r²SCAN shifted to the HSE06 gap gives monoclinic BeGdCsF$_6$ (P2$_1$/m) a refractive index at 589 nm (nearly perpendicular to the bc plane) of 1.47, a refractive index at 589 nm (at 8° from c) of 1.47 and a refractive index at 589 nm (along b) of 1.48.
r²SCAN+rVV10 shifted to the HSE06 gap predicts that triclinic C$_{11}$H$_{11}$F$_3$N$_2$O$_4$S (P$\bar{1}$) has a refractive index at 589 nm (at 31° from c) of 1.48, a refractive index at 589 nm (at 12° from b) of 1.74 and a refractive index at 589 nm (at 37° from a) of 1.99.
r²SCAN+U shifted to the HSE06 gap gives monoclinic CrNaRb$_2$O$_4$ (P2$_1$) a refractive index at 589 nm (at 24° from a) of 1.79, a refractive index at 589 nm (along b) of 1.84 and a refractive index at 589 nm (at 27° from c) of 1.84.
r²SCAN+rVV10 shifted to the HSE06 gap predicts that C5H13NO (P21/c) has a refractive index at 589 nm (along b) of 1.57, a refractive index at 589 nm (at 41° from a) of 1.57 and a refractive index at 589 nm (at 31° from c) of 1.59.